Computed values

r²SCAN gives Sn$_3$Si$_2$GeN$_8$ (#8) a shortest center-to-vertex distance in the Ge coordination polyhedron of 1.924 Å and a longest Ge bond length in the first coordination shell of 2.134 Å.

r²SCAN predicts that Mg$_2$Ge$_2$P$_3$As (#6) has a shortest center-to-vertex distance in the Ge coordination polyhedron of 2.223 Å and a longest Ge bond length in the first coordination shell of 2.581 Å.

r²SCAN predicts that ordered Mn$_8$Sn$_{0.5}$Ge$_{0.5}$ (#12) has a shortest center-to-vertex distance in the Ge coordination polyhedron of 2.564 Å and a longest Ge bond length in the first coordination shell of 2.636 Å.

HSE06 gives CaGe2O5 (P-1) (at 6 GPa) (remark: doubtful: two programs disagree under PBEsol) a shortest center-to-vertex distance in the Ge coordination polyhedron of 1.730 Å.

r²SCAN gives SnSi$_3$C$_2$Ge$_2$ (#8) a shortest center-to-vertex distance in the Ge coordination polyhedron of 2.353 Å and a longest Ge bond length in the first coordination shell of 2.815 Å.

HSE06+D3 gives SnGeS$_2$Se$_2$ (#8) a shortest center-to-vertex distance in the Ge coordination polyhedron of 2.432 Å and a longest Ge bond length in the first coordination shell of 2.546 Å.

r²SCAN gives Ca$_2$CuGe$_2$ (#12) a shortest center-to-vertex distance in the Ge coordination polyhedron of 2.503 Å and a longest Ge bond length in the first coordination shell of 3.249 Å.

r²SCAN gives Ba$_3$Sr$_3$Pb$_2$SbGe$_3$ (#5) a shortest center-to-vertex distance in the Ge coordination polyhedron of 2.883 Å and a longest Ge bond length in the first coordination shell of 2.902 Å.

r²SCAN predicts that Ge6Se5Te (C2/m) has a shortest center-to-vertex distance in the Ge coordination polyhedron of 2.564 Å and a longest Ge bond length in the first coordination shell of 3.247 Å.